formula, symmetry, system, method, remark, result
amorphous InGaZnO₄ quenched at 3 K/ps, -, "O atom (bonded to 1 In and 2 Ga; 2.71 Å from the defect) at interstitial H (charge -1; as a hydroxyl; nearest metals Ga at 2.2 Å, In at 2.5 Å, Zn at 2.6 Å, Ga at 2.7 Å and Ga at 2.8 Å)", r2SCAN meta-GGA, "such values missed their lab check; a learned potential made the glass; it may ionize in a larger cell; metals trap two of the electrons, and in HSE06 such forms are almost never as stable as charge +1; includes a lasting rearrangement of the glass", NQCC C_Q for ¹⁷O 6.20 MHz; EFG tensor asymmetry 0.40
Rh, Fm-3m, "Ir on Rh's site at the 1/2⟨110⟩ edge dislocation, Burgers vector 1/2⟨110⟩, line along ⟨112⟩, glide plane (111), one defect per 9.3 Å of line", DFT (PBEsol), -, nearest-neighbor distance of Ir at the dislocation core 2.65 Å; Löwdin atomic charge of Ir at the dislocation core 0.24 e; lowest-energy site to core center distance 5.4 Å; excess Voronoi cell volume at its preferred segregation site in the solute-free core 4.7 %
peroxide-type STH defect (q = +2) in a-Ga₂O₃, -, "on atoms within a few Å of an O site at the top of the valence band, originally bonded to Ga at 1.87 Å, Ga at 1.98 Å, Ga at 2.07 Å", HSE06 (relaxed in HSE06), "a learned potential made the glass; not checked against measurements, and a related check on crystals missed; one site in one model", effective Hubbard correlation energy U of the defect -0.43 eV
gaseous Ti(CH2SiMe3)Cl3⁻, -, "doublet, anion of: trichloro(trimethylsilylmethyl)titanium", ωB97X-D3(BJ), -, widest Cl–Ti–Cl angle 114 deg